Computed values

Formula, Symmetry, System, Method, Remark, Result, experiment
Ca2Pt7ZnP3, "I-4m2, No. 119", -, DFT-r2SCAN, -, a-axis lattice constant 4.018 Å; lattice constant c 26.82 Å, -
HfTiSnS6, R3, "sheet, 1 layer", rVV10, doubtful, ionisation energy 6.6 eV, -
Mn2CoAl, "F-43m, No. 216", "Sb_Al, doped with 25% antimony", PBEsol+SOC, "doubtful: the moment doesn't fit the electron count, so bands are partly filled on this k-mesh", theoretical HOMO-LUMO gap 0.000 eV, -
NbRuGe, "P-6m2, No. 187", "(11-20) face, 8.5 Å slab", MGGAC, -, N(E) within ~0.2 eV of E_F 0.779 states/eV per atom, -
Pt2Cu3Zn3, Pmmm, "neutral Cu vacancy (next to 2 Cu, 4 Pt and 6 Zn), 32-atom cell, from the pure elements", r2SCAN+SOC, doubtful: it includes the strain energy of another functional's geometry, formation energy E_f 0.9 eV, -
Hf2Ga2Al, "P4/mbm, No. 127", "Ti_Hf, 1 out of 16", DFT-HSE06, -, N(E) within ~0.4 eV of E_F 0.352 states/eV per atom, -
Cd3Zn2S3Se2, "Imm2, No. 44", "(100) face, 8.1 Å slab", HISS, -, theoretical min. direct gap 2.892 eV, -
cobalt digermanide, "C2/m, No. 12", -, PBEsol+DMFT, -, theoretical energy band gap 0.0 eV, "CoGe2 (phase not stated): band gap = 0 eV (metallic, no gap)"
Mg6ZnGa, "C2/m, No. 12", "neutral Mg_Zn, supercell of 32 atoms", DFT-HSE06, -, N(E) within ~0.4 eV of E_F 0.337 states/eV per atom, -
NbMo7, "P4/mmm, No. 123", "Ta_Nb, 1 out of 4", mTASK, -, N(E) within ~0.4 eV of E_F 0.459 states/eV per atom, -
Os4Sb4TeS3, "P1, No. 1", -, MS-PBEl, doubtful, CBM effective mass 0.75 m_e, -
Ti2MoGe2, P4/mbm, "(101) surface, 12.3 Å film", DFT-PBEsol, -, N(E) within ~0.2 eV of E_F 0.652 states/eV per atom, -
Rb3KAg2Sb2, "Pm, No. 6", "Ge_Sb (site 2 of 2), 1 out of 8", TASK, -, net spin magnetisation per cell 1 Bohr magnetons; maximum spin magnetic moment on a single atom 0.298 Bohr magnetons, -
Ti3Ru2, "P4/mmm, No. 123", -, DFT-PBEsol, -, N(E) within ~0.2 eV of E_F 0.614 states/eV per atom, -
Ta4Ir5Zn, "P4/mmm, No. 123", -, vdW-DF, doubtful: it includes the strain energy of another functional's geometry, heat of formation -0.5 eV per atom, -
Sc4BBr3Cl2, "P-1, No. 2", "Se_Br (site 1 of 2), 1 out of 9", DFT (LDA), -, N(E) within ~0.4 eV of E_F 0.400 states/eV per atom, -
Zr2Ta2MoC5, "Imm2, No. 44", "Se_C (site 2 of 5), 1 out of 15", DFT-r2SCAN, -, substitutional energy 1.0 eV, -
Rb2RhCo2S4, Fmmm, "Ir substituting for Co, 1 in 8", HSE03, -, theoretical largest gap near E_F 1.115 eV; theoretical HOMO-LUMO gap 1.115 eV; net spin magnetisation per cell 12 Bohr magnetons; maximum spin magnetic moment on a single atom 1.347 Bohr magnetons, -
RaAg2SnSe4, "I222, No. 23", "(100) face, 10.5 Å slab", HISS, "doubtful: the cells may differ in a second way, such as a distortion that only some of them made, so their differences needn't come from the stated change", conduction band minimum below the vacuum level 4.1 eV, -
MgLa2Ni3Sb4, "P-4m2, No. 115", "neutral Vac_Ni (5-fold site), supercell of 30 atoms", HSE12s, -, N(E) within ~0.4 eV of E_F 0.286 states/eV per atom, -
Cd2SnSi2O8, "C2/m, No. 12", "S_O (site 2 of 4), 1 out of 16", DFT-r2SCAN, -, a-axis lattice constant 13.20 Å; unit-cell edge length b 3.105 Å; lattice constant c 10.29 Å; mean nearest-neighbor distance d_NN of the dopant site 2.078 Å; change in average atomic volume 2.092 %, -
MgMnCu2S4, "I-42m, No. 121", "(100) face, 8.0 Å slab", DFT-r2SCAN, -, specific surface energy 1.0 J m-2, -
potassium octahydrotriborate, "P21/m, No. 11", "Ga_B (4-fold site), 1 out of 12", DFT-PBEsol, -, theoretical largest gap near E_F 5.481 eV; theoretical HOMO-LUMO gap 5.481 eV, -
In7AlP4As4, Pm, "neutral In vacancy (site 5 of 7), 32-atom cell, from the pure elements", MACE-MPA-0 (machine-learned potential), -, formation energy E_f 2.5 eV, -